## MgO (Fm-3m), Os on Mg's site, charge +2, spin 1, about D4h symmetry, nucleus: O with 6 Mg at 2.09 to 2.13 Å, 3.62 Å from the atom with the most spin, mean of 8 alike
HSE06 hybrid DFT results
Fermi contact hyperfine coupling a_iso of ¹⁷O: -0.16 MHz
¹⁷O dipolar hyperfine coupling T (A∥ = a_iso + 2T): -0.18 MHz
nuclear quadrupole coupling constant of ¹⁷O: 0.08 MHz
∫(ρ↑ − ρ↓) dV over the atom's Voronoi cell: 0.001 electrons
PAW-sphere p spin population of the atom: 0.001 electrons

## cubic Y2O3 (Ia-3), Ca on Y's site next to Si on Y's site, charge -1, spin 1/2, on the Y site with 6 O at a mean 2.28 Å and the Y site with 6 O at a mean 2.28 Å, about C1 symmetry, nucleus: O with 4 Y at 2.23 to 2.30 Å, 4.25 Å from the atom with the most spin
HSE06 hybrid DFT results
remark: this charge is never the stable one
Fermi contact hyperfine coupling a_iso of ¹⁷O: -17.8 MHz
¹⁷O dipolar hyperfine coupling T (A∥ = a_iso + 2T): -3.66 MHz
nuclear quadrupole coupling constant of ¹⁷O: -1.02 MHz
quadrupole asymmetry parameter: 0.39
∫(ρ↑ − ρ↓) dV over the atom's Voronoi cell: 0.068 electrons
site-projected net spin of s character (PAW sphere): 0.002 electrons